* Co2NiAl (space group P4/mmm), at 3 GPa: r²SCAN density of electronic states g(E) within roughly 0.2 eV on either side of the Fermi level 0.641 states/eV per atom, average Fermi velocity 2.582 10⁵ m/s, spin polarization around the Fermi energy -65.31 %, largest local magnetic moment (spin contribution) 1.668 Bohr magnetons
* Zr3RhSi3Ge2 (space group P-62m), cell parameters taken from Zr3RhGa3Ge2: GGA-PBEsol density of electronic states g(E) within roughly 0.2 eV on either side of the Fermi level 0.616 states/eV per atom
* Mo4Ni3 (space group P6/mmm): HSE density of electronic states g(E) within roughly 0.2 eV on either side of the Fermi level 0.759 states/eV per atom
* HfZrWC2 (space group R3m): HSEsol density of electronic states g(E) within roughly 0.2 eV on either side of the Fermi level 0.224 states/eV per atom